First-principles data

Calculations on IrPtSi2 (P21/m) (-3.6% biaxial strain in the (001) plane) with GGA-PBE yield a density of states N(E) averaged over approximately E_F ± 0.2 eV of 0.134 states/eV per atom, an E(ε) − E(0) of 47.28 meV/atom and a mean in-plane stress σ_∥ (positive = tensile) of -14.74 GPa.

Calculations on SnPbGe2 (R3m) with LAK yield a density of states N(E) averaged over approximately E_F ± 0.2 eV of 0.091 states/eV per atom.

With LAK, we obtain for MgPtO2 (R-3m, No. 166) a density of states N(E) averaged over approximately E_F ± 0.2 eV of 0.902 states/eV per atom and an average electron speed at the Fermi level of 2.621 10⁵ m/s.

Calculations on Co3Cu3Cd2N2 (P-4m2) (+2.4% biaxial strain in the (001) plane) with GGA-PBE yield a density of states N(E) averaged over approximately E_F ± 0.2 eV of 0.453 states/eV per atom, a spin polarisation near the Fermi level of -39.69 %, a largest local magnetic moment (spin contribution) of 1.037 μB, an E(ε) − E(0) of 10.23 meV/atom and a mean in-plane stress σ_∥ (positive = tensile) of 5.539 GPa.

Calculations on Cr3TaCN3 (P3m1, No. 156) (+1.6% strain applied along the [0001] axis) with DFT-LDA yield a density of states N(E) averaged over approximately E_F ± 0.2 eV of 0.420 states/eV per atom.

With r²SCAN, we obtain for ordered EuS0.5Te0.5 (P4/mmm, No. 123) (remark: doubtful) a density of states N(E) averaged over approximately E_F ± 0.2 eV of 0.462 states/eV per atom and a spin polarisation near the Fermi level of 89.37 %.

Calculations on Ag3In4 (I4/mmm, No. 139) (+3% biaxial strain parallel to (001)) with GGA-PBE yield a density of states N(E) averaged over approximately E_F ± 0.2 eV of 0.350 states/eV per atom.

Calculations on ZrSi (P6_3/mmc, No. 194) (+0.8% biaxial strain parallel to (0001)) with GGA-PBE (remark: doubtful: the k-mesh, or the interpolation on it, may be too coarse) yield a density of states N(E) averaged over approximately E_F ± 0.2 eV of 0.350 states/eV per atom and an average electron speed at the Fermi level of 4.120 10⁵ m/s.

Calculations on AgGaSSe (P-6m2, No. 187) with PBE+D3(BJ) yield a density of states N(E) averaged over approximately E_F ± 0.2 eV of 0.417 states/eV per atom.

Calculations on Si2CGe (P-4m2, No. 115) (+2% biaxial strain parallel to (001)) with SCAN yield a density of states N(E) averaged over approximately E_F ± 0.2 eV of 0.106 states/eV per atom.

With DFT-LDA, we obtain for Fe3Co2Pt (P-3m1, No. 164) (in the Fe3Co2Ni lattice) a density of states N(E) averaged over approximately E_F ± 0.2 eV of 1.343 states/eV per atom, a spin polarisation near the Fermi level of 40.41 % and a largest local magnetic moment (spin contribution) of 1.905 μB.

With PBE+SOC, we obtain for CuIn4 (C2/m, No. 12) a density of states N(E) averaged over approximately E_F ± 0.2 eV of 0.445 states/eV per atom.

With GGA-PBE, we obtain for Nb2WMo2 (I4/mmm, No. 139) (-4.5% strain applied along the [100] axis) a density of states N(E) averaged over approximately E_F ± 0.2 eV of 0.543 states/eV per atom, an E(ε) − E(0) of 39.23 meV/atom and a uniaxial stress (tension positive) of -17.05 GPa.

Calculations on Sr2MnCoO6 (P4/mmm, No. 123) (-3% strain applied along the [110] axis) with DFT-LDA yield a density of states N(E) averaged over approximately E_F ± 0.2 eV of 0.698 states/eV per atom, a spin polarisation near the Fermi level of 11.12 % and a largest local magnetic moment (spin contribution) of 2.169 μB.

With GGA-PBEsol, we obtain for Fe2Pt2PdNi (Cm) (+3.6% uniaxial strain along [100], other dimensions held) a density of states N(E) averaged over approximately E_F ± 0.2 eV of 0.897 states/eV per atom, a spin polarisation near the Fermi level of -52.18 % and a largest local magnetic moment (spin contribution) of 3.012 μB.

With optB88-vdW, we obtain for CoSi2 (P-3m1) (at 4 GPa) a density of states N(E) averaged over approximately E_F ± 0.2 eV of 0.543 states/eV per atom and an average electron speed at the Fermi level of 4.405 10⁵ m/s.